intermetallic BaLaAg10 (Pmmm, orthorhombic)
functional: r2SCAN
compression modulus: 71 GPa

aluminum telluride (Al2Te5) (C2/c, monoclinic)
functional: r2SCAN+rVV10
E_f: -0.4 eV per atom

manganese iron arsenide (MnFeAs) (F-43m, cubic), double counting: fixed, kelvin: 600
functional: r2SCAN+DMFT at 600 K with a fixed double counting, paramagnetic
paramagnetic DMFT band gap: 0.0 eV
largest screened local moment along one axis from paramagnetic DMFT: 2.76 Bohr magnetons
largest equal-time local moment along one axis in DMFT: 3.16 Bohr magnetons

calcium scandium selenide (CaSc2Se4) (P2/m, monoclinic), hydrogen interstitial (H(i))
functional: the study of a defect (r2SCAN+rVV10, against HSE06's band edges)
E_f(defect) at E_F = (E_V + E_C)/2 for the most favorable chemical potentials: 1.26 eV